At the DFT-HSE06 level, Si_C–Mg_Si in 4H-SiC (P6_3mc, #186) (polytype: 4H, defect charge: +1, total spin: 1/2, Si site: hexagonal, C site: quasi-cubic, approx. defect point group: Cs) (remark: this charge is never the stable one) shows a total spin population on the C atoms of 0.41 electrons, a total spin population on the Mg atoms of 0.00 electrons and a total spin population on the Si atoms of 0.59 electrons.

At the harmonic transition-state theory on r²SCAN+rVV10//rev-vdW-DF2 level, decomposition of adsorbed HCOOH to adsorbed HCO and adsorbed OH on Ir(211) with 12.8 preadsorbed F atoms per nm² (surface cell area 1.09 nm²) (remark: the same calculation in rev-vdW-DF2 missed its lab check on clean surfaces' barriers; the layer rearranges into a higher form than its reference, and a lower one may exist; the barrier may be too high, as the path starts above the reactants' lowest state) shows a log10 kb (s⁻¹ per site, unit coverages) at 300 °C of 4.2.

According to r²SCAN+rVV10, the reaction O-W(NtBu)2(NMe2)* + NH2 → O-W(NtBu)2(NMeCH2)* + NH3 (hydrogen abstraction by a radical; following O-H* + W(NtBu)2(NMe2)2 → O-W(NtBu)2(NMe2)* + HNMe2; the grafted W is bonded to one O of the surface) on (101)-oriented alpha-cristobalite SiO2 with a silanol number of 4.9 OH/nm2 (all single silanols) (1.63 nm² supercell) has a top of the slab's occupied states referenced to vacuum before the step of -5.58 eV, a vacuum-aligned lowest empty level of the slab before the surface reaction of -1.39 eV and a μz(TS) − μz(initial surface) per cell with z pointing out of the surface of -0.20 e Å.

According to RPBE//rev-vdW-DF2, the elementary step Ta(CH3)3Cl2* → Ta(CH3)2Cl2* + CH3* over the Al termination of Al3Ta(110) in the presence of preadsorbed hydrogen (17.2 atoms/nm²) (surface cell area 1.4 nm²) (remark: the surface itself rearranges; the layer rearranges into a higher form than its reference, and a lower one may exist; the search may have missed a lower arrangement of the layer; may include a further rebuilding of the surface; only an estimate, as no saddle converged; DFT didn't follow the whole path; the clean surface's value is doubtful; it binds differently on the clean surface) has a ΔEa,app (covered − clean), with gas-phase reference states of 0.73 eV.

At the DD-RSH-CAM level, an In_Hf center in tetragonal HfO2 (remark: a further charge may be stable; this method missed its lab check) shows a highest stable charge state of 1 e and a lowest stable charge state of -3 e.

According to r²SCAN+rVV10, a bilayer of ZrSSe (S-Zr-Se from the bottom) on ZrSSe (Se-Zr-S from the bottom) in AcB AcB stacking (stacking notation starts at the bottom, capitals mark anions) (remark: not checked against measurements) has a Γ-point valence band edge referenced to the upper vacuum level of -6.245 eV, a layer-resolved VBM weight (layer 1, numbered bottom to top) of 50 %, a layer-resolved VBM weight (layer 2, numbered bottom to top) of 50 %, a conduction band minimum at M relative to the top vacuum level of -5.256 eV, a CBM weight on layer 1 from the bottom of 50 % and a CBM weight on layer 2 from the bottom of 50 %.

According to DD-PBE0, N on O's site in amorphous In-Ga-Zn oxide (In:Ga:Zn = 3:1:2) (at an O site originally bonded to Zn at 1.93 Å, In at 2.17 Å, Zn at 2.22 Å, In at 2.26 Å) (remark: a learned potential made the glass; not checked against measurements, and a related check on crystals missed; a single hole may be bound too weakly; one site in one model; includes a lasting rearrangement of the glass) has a (+/0) CTL below the CBM of 0.78 eV and a (+/0) CTL above the VBM of 2.01 eV.

At the DFT-r2SCAN level, the recoil ejection of F from the surface of rearranged form of fluorinated β-Ga2O3(010), with terminal F and bridging F (kick 25° from the outward normal at a random open azimuth to the outermost F, which has 1 F-Ga bond to the surface, 1.37 nm² cell at 0 K) shows a F–Ga distance (bond to the surface, before recoil) of 1.73 angstrom, a Bader effective charge of the struck fluorine atom before momentum transfer of -0.67 e and a mean Bader charge ⟨q_Ga⟩ of its bonding partners before the recoil of 2.04 e.

At the HSE06 ΔSCF on r²SCAN+rVV10 geometries level, a surface N atom (bonded to 3 Ga, and to Si of the adsorbate; 0.2 Å above the adsorbate-free surface's top heavy atom) beside intact adsorbed Si2Cl6 on bare GaN(10-10) (coverage 1.01 per nm²) (remark: its lab check passed, but had no case like this; partly dissociated, with a bond stretched by over 18%; at best metastable, as a reacted form is lower) shows a N 1s BE (vs. E_vac of the adsorbate-free surface, one-point calibration to experiment) of 402.84 eV and a XPS chemical shift of N 1s from the substrate component of 1.05 eV.

According to r²SCAN+rVV10//rev-vdW-DF2, Cp adsorbed on Mo/Si-terminated tetragonal MoSi2(110) (remark: the same calculation in rev-vdW-DF2 missed its lab check) has an E_form using CH4 gas and H2 gas as references of 5.55 eV.

At the r²SCAN on HSE06 geometries level, a B_N center in c-BN (charge +3, spin 1/2, about C1 symmetry, nucleus: N with 5 B at 1.58 to 1.71 Å, 1.7 Å from the atom with the most spin) (remark: this charge is never the stable one) shows an e²Qq/h (¹⁴N) of 2.24 MHz and a Voronoi atomic spin population ρ of 0.036 electrons.

According to TASK, a •N=Si2 center near the Si3N4 interface with polar GaN surfaces (2.7 Å deep in a-Si3N4 on Ga-face GaN (0001), interface 1) (remark: one site in one model; the glass itself may hold the carrier; the carrier is trapped on other atoms nearby; the same calculation in HSE06 missed its lab check) has an E(0/-1) − EV, with EV of GaN of 0.67 eV.